## KIBr2 (space group R-3m), neutral I-on-Br antisite, 28-atom cell, from the pure elements
r²SCAN-L results
remark: doubtful: it includes the strain energy of another functional's geometry
defect formation energy: 0.32 eV

## CaRuBN (space group P4/nmm)
HSE12+SOC results
electronic density of states near the Fermi level (within about 0.4 eV): 0.324 states/eV per atom

## K2Cu3Ge5O14 (space group P-1)
r²SCAN+rVV10 results
maximum site-projected spin moment: 0.690 μ_B

## TaMoO4 (space group I41md)
r²SCAN results
V/N: 11.4 A^3/atom